[PBE+rVV10L] MnNiP (P-62m, hexagonal), (0001) biaxial strain, ε = -0.8%: theoretical bandgap energy = 0.00 eV
[GW (G₀W₀@PBE)] GeSi9 (I-4, tetragonal): theoretical smallest valence-to-conduction band gap at the same k-point = 1.687 eV
[r2SCAN meta-GGA] Al3PAsSb (Imm2, orthorhombic), using the Ga3PAsSb cell parameters: incompressibility = 76 GPa
[PET-OMat-S (machine-learned potential)] CoNi3B2 (Fmm2, orthorhombic), +1.5% strain applied along the [001] axis: V/N = 8.7 A^3/atom
[MACE-MPA-0 (machine-learned potential)] WO3 (Cmcm), -1% uniaxial strain along [100]: lowest ω_opt(Γ) (< 0 if imaginary) = -66.16 cm^-1
[GFN1-xTB (tight binding)] Sn2GeSi5 (R3m, rhombohedral): V/N = 24.6 A^3/atom
[DFT (PBEsol)] SnGe (F-43m) (remark: without LO-TO splitting): highest optical phonon frequency at Γ = 229 cm^-1
[DFT (PBE)] Ag2CdSn (P3m1) (remark: without LO-TO splitting): highest optical phonon frequency at Γ = 142 cm^-1
[HSE06@PBE] Ta3NbO10 (Cm, monoclinic): theoretical bandgap energy = 3.80 eV
[DFT (PBEsol)] HfTi2VO8 (Pmmm, orthorhombic), under uniaxial strain of -3% in the [001] direction, other dimensions fixed: electronic density of states near the Fermi level (within about 0.4 eV) = 0.228 states/eV per atom, spin polarisation of the electronic states near the Fermi level = 92.43 %, maximum spin magnetic moment on a single atom = 0.988 μB, E_strain = 15.51 meV/atom, uniaxial stress σ (positive in tension) = -15.60 GPa
[MACE-MPA-0+D3(BJ) (machine-learned potential)] Tl2TaNbO6 (P4/mmm, tetragonal), +1% strain applied along the [110] axis: V/N = 13.6 A^3/atom
[r2SCAN meta-GGA] Pt8GeSi7 (Pm, monoclinic), (010) biaxial strain, ε = -1.5%: electronic density of states near the Fermi level (within about 0.4 eV) = 0.227 states/eV per atom, E_strain = 5.578 meV/atom, mean biaxial stress (tension positive) = -3.558 GPa
[HSE06@PBE] cubic BaZrO3 (Pm-3m), +0.8% biaxial strain in the (110) plane: theoretical bandgap energy = 4.87 eV [experiment: unstrained BaZrO3 (cubic perovskite, Pm-3m): band gap = 5.33 eV]
[r2SCAN meta-GGA] phi-AgIn2: ρ_calc = 8.307 g cm⁻³, average distance from each atom to its closest neighbor = 2.933 Å
[HSE06 hybrid DFT] GeTiO3 (P4mm, tetragonal): theoretical bandgap energy = 3.01 eV
[MACE-MPA-0 (machine-learned potential)] AgBiSeTe (R3m, rhombohedral): second-order elastic constant C11 = 50.77 GPa, second-order elastic constant C12 = 49.76 GPa, second-order elastic constant C13 = 17.25 GPa, second-order elastic constant C33 = 25.83 GPa, second-order elastic constant C44 = 6.34 GPa